Calculations on a (001)-oriented film of hafnium dioxide (HfO₂) (about 10 Å thick, with Se for the outermost O) with DFT-PBEsol yield a VBM depth below vacuum of 6.60 eV.
Calculations on a (010)-oriented Zn₂MgO₃ surface [No. 44] (4.9 Å film) with HSE06@PBE yield a VBM depth below vacuum of 7.34 eV.
With HSE06@PBE, we obtain for a (0001)-oriented quartz-type germanium oxide surface (7.7 Å film) a VBM depth below vacuum of 9.63 eV.
Calculations on a (101̄0)-oriented 2H-silicon carbide surface (16.1 Å film, hydrogen-capped) with DFT-PBE yield a VBM depth below vacuum of 4.93 eV.